First-principles data

compound, case, method, WF [eV], shortest distance between the first layer and substrate O atoms [Å], "abs(ms) per atom in the topmost layer, Hirshfeld partitioning [μ_B]", surface-layer d-band centre with respect to the Fermi level [eV]
pseudomorphic Zr overlayer on clean MgO(100), 3 monolayers, r2SCAN+rVV10, 4.19, 2.39, 0.36, 1.61